First-principles data

- Ti2AlC MAX phase, titanium-site silicon (Si_{Ti}), 1 of 16 replaced: r2SCAN+D3(BJ)-ATM density of electronic states g(E) within roughly 0.4 eV on either side of the Fermi level 0.369 states/eV per atom
- L12-ordered Fe3Pt, iron-site sodium (Na_{Fe}), 1 of 24 replaced: DFT-PBEsol density of electronic states g(E) within roughly 0.4 eV on either side of the Fermi level 1.214 states/eV per atom, spin polarisation near the Fermi level -25.77 %, M_tot per cell 62.07 Bohr magnetons, maximum atom-resolved spin moment 2.720 Bohr magnetons
- TaPt3Se8 (#164), neutral vacant selenium site (Va_{Se}) (site 2 of 4), cell size N_atoms = 36: r2SCAN+D3(BJ) density of electronic states g(E) within roughly 0.4 eV on either side of the Fermi level 0.310 states/eV per atom
- Au5Cu2 (#15): DFT-PBEsol density of electronic states g(E) within roughly 0.4 eV on either side of the Fermi level 0.314 states/eV per atom, Hill-averaged shear modulus GH 26.24 GPa, E_VRH 74.86 GPa, isotropic Poisson ratio (VRH) 0.426, longitudinal wave velocity of the polycrystalline aggregate 3.470 km/s, transverse elastic wave velocity in the polycrystal 1.244 km/s
- CuCdZn2O4 (P3m1), F substituting for O (next to 3 Cd and 1 Cu), 25% F: PBEsol+D3(BJ) density of electronic states g(E) within roughly 0.4 eV on either side of the Fermi level 0.238 states/eV per atom, M_tot per cell 0.000 Bohr magnetons, maximum atom-resolved spin moment 0.000 Bohr magnetons
- MnPt4Fe2Co3 (#10): rev-vdW-DF2 density of electronic states g(E) within roughly 0.4 eV on either side of the Fermi level 1.257 states/eV per atom, spin polarisation near the Fermi level -35.01 %, maximum atom-resolved spin moment 3.149 Bohr magnetons
- 2H-Ag, substitutional zirconium atom (Zr_{Ag}), 1 of 36 replaced: DFT-HSE06 density of electronic states g(E) within roughly 0.4 eV on either side of the Fermi level 0.285 states/eV per atom
- Au4InBi (#63), indium-site lead (Pb_{In}), 25% Pb doping: r2SCAN+SOC (remark: doubtful) density of electronic states g(E) within roughly 0.4 eV on either side of the Fermi level 0.342 states/eV per atom
- CrIr2Rh (#38): DFT-PBEsol density of electronic states g(E) within roughly 0.4 eV on either side of the Fermi level 0.904 states/eV per atom, spin polarisation near the Fermi level 11.70 %, maximum atom-resolved spin moment 0.486 Bohr magnetons
- Hf3NiSi3 (C2/m), Ge substituting for Si (next to 7 Hf, 1 Ni and 1 Si), 1 in 18: SCAN+rVV10 density of electronic states g(E) within roughly 0.4 eV on either side of the Fermi level 0.417 states/eV per atom
- Mo2C (#162), molybdenum-site iron (Fe_{Mo}), 1 of 18 replaced: DFT-PBEsol density of electronic states g(E) within roughly 0.4 eV on either side of the Fermi level 0.652 states/eV per atom, spin polarisation near the Fermi level -4.14 %, M_tot per cell 1.805 Bohr magnetons, maximum atom-resolved spin moment 1.673 Bohr magnetons
- Ca2YPt9 (#12), calcium-site hafnium (Hf_{Ca}), 1 of 6 replaced: optB88-vdW density of electronic states g(E) within roughly 0.4 eV on either side of the Fermi level 0.646 states/eV per atom
- Sr3CoZnO6 (#167): AM05 density of electronic states g(E) within roughly 0.4 eV on either side of the Fermi level 0.360 states/eV per atom, spin polarisation near the Fermi level -77.30 %, maximum atom-resolved spin moment 0.758 Bohr magnetons
- C49-TiSi2: vdW-DF3-opt1 density of electronic states g(E) within roughly 0.4 eV on either side of the Fermi level 0.291 states/eV per atom
- Ra₂SrPtO₆ (Fm3̄m, no. 225), yttrium atom occupying a radium lattice site, 1 out of 8: DFT-PBEsol density of electronic states g(E) within roughly 0.4 eV on either side of the Fermi level 0.613 states/eV per atom
- BaCaZnIn (#216), neutral antisite barium on the calcium sublattice (Ba_{Ca}), cell size N_atoms = 32: optB88-vdW density of electronic states g(E) within roughly 0.4 eV on either side of the Fermi level 0.728 states/eV per atom